Calculated properties

## 4H-SiC (P63mc), Mg on Si's site next to Si on C's site, on the hexagonal site of Si and the quasi-cubic site of C, net spin 2 μB at charge +2 and 1 μB at charge +1, in a metastable form at charge +2
r2SCAN + one-dimensional multiphonon theory with HSE06 coupling results
remark: it has rearranged away from the named sites; one charge is never the lowest (negative U); from an extrapolated curve; other routes probably dominate; such values missed their lab check badly, and real capture can be far faster
direct multiphonon capture cross-section at 300 K (electron capture at charge +2): 2.7e-23 cm²

## monoclinic ZrO2 (P2_1/c), iridium on the zirconium site, charge -3, atom: Ir with 4 O at 2.00 to 2.08 Å and 2 Zr at 2.68 to 2.78 Å, part of the defect
r²SCAN results
Bader charge of Ir (ground state): 0.57 e

## a-GaZnO (Ga:Zn = 1:1), metal with a share of the trapped electrons at interstitial H (charge -1; with two electrons trapped on metals)
HSE06 ΔSCF on r2SCAN geometries results
remark: not checked against measurements; a learned potential made the glass; some sites may ionize in a larger cell; most sites include a lasting rearrangement of the glass
scatter (1σ) of the core-level Ga 2p binding-energy shift (over 38 sites where that is Ga): 0.28 eV
scatter (1σ) of the core-level Zn 2p binding-energy shift (over 27 sites where that is Zn): 0.40 eV

## Si(100)-(2×1), with one H on each dimer atom, band of the Si-H stretch of SiH bonded to three Si (4 modes per cell) at the reacting site before the step Si-H* + Mo(NtBu)2(NMe2)2 → Si-Mo(NtBu)2(NMe2)* + HNMe2, 1.2 nm² cell
r2SCAN+rVV10 results
harmonic wavenumber of the band's lowest mode: 2152 cm-1
harmonic wavenumber of the band's highest mode: 2160 cm-1
harmonic wavenumber (as seen by a field normal to the surface): 2160 cm-1
harmonic wavenumber (as seen by a field parallel to the surface): 2154 cm-1

## gas-phase dissociation Nb(O)H(OiPr)2⁺ (rearranged) → NbH(OiPr)2⁺ + O
ωB97M-V//ωB97X-D3(BJ) results
remark: not checked against measurements
dissociation energy at 0 K: 6.86 eV

## aqueous half-reaction [Ce(C10H12N2O8)(H2O)2] + e⁻ ⇌ [Ce(C10H12N2O8)(H2O)2]⁻, ligand, in any protonation state: ethylenediaminetetraacetate
ωB97M-V/SMD//B3LYP-D4 with 12 explicit outer waters results
remark: the method's mean absolute error on like measurements is 0.19 V
standard reduction potential vs SHE: 1.08 V

## Al7BN8 (Cm), iron on the boron site, chemically ordered alloy
r2SCAN with HSE06 band edges results
remark: less sure for a partly filled d or f shell; a charge may not be stable; the host's gap may be too narrow; this method missed its lab check
transition level above valence band (+2/+1): 0.15 eV
transition level below conduction band (+2/+1): 4.94 eV

## the reaction SiCl3N(C(CH3)(NCH(CH3)2))(CH(CH3)2)* → iPr-amd* + SiCl3* on Ni/Si-terminated NiSi(010) (axes b < a < c), iPr-amd: N,N'-diisopropylacetamidinate
harmonic transition-state theory on r2SCAN+rVV10//rev-vdW-DF2 results
remark: the same calculation in rev-vdW-DF2 missed its lab check on barriers; the path may rise further; only an estimate, as no saddle converged
log10 of the backward rate constant in s⁻¹ (300 °C, per site at unit coverages): -11.4
log10 of the reaction probability per collision from the gas (300 °C): -2.3